Calculated properties

When C23H27BrO4 (space group P1, #1) is calculated with r²SCAN+rVV10, the elastic constant (C44) is 8.6 GPa, the elastic constant (C55) is 4.9 GPa, the elastic constant (C66) is 8.1 GPa, the elastic constant (C14) is 3.0 GPa, the elastic constant (C15) is 2.2 GPa and the elastic constant (C16) is 3.3 GPa.

We ran r2SCAN on Sc5Ni2Te2 (space group Pnma) and found that its elastic constant (C11) is 126 GPa, its elastic constant (C12) is 59.8 GPa, its elastic constant (C13) is 45.3 GPa, its elastic constant (C22) is 111 GPa, its elastic constant (C23) is 54.1 GPa and its elastic constant (C33) is 129 GPa.

We ran r2SCAN on GdCuS2 (space group P21/c, #14) and found that its elastic constant (C44) is 47.9 GPa, its elastic constant (C55) is 39.7 GPa, its elastic constant (C66) is 54.6 GPa, its elastic constant (C15) is 5.5 GPa, its elastic constant (C25) is -0.8 GPa and its elastic constant (C35) is -7.5 GPa.

We ran r²SCAN+rVV10 on CH8N4O4S (space group P-1, #2) and found that its elastic constant (C11) is 43.5 GPa, its elastic constant (C12) is 36.3 GPa, its elastic constant (C13) is 9.7 GPa, its elastic constant (C22) is 60.4 GPa, its elastic constant (C23) is 11.6 GPa and its elastic constant (C33) is 28.7 GPa.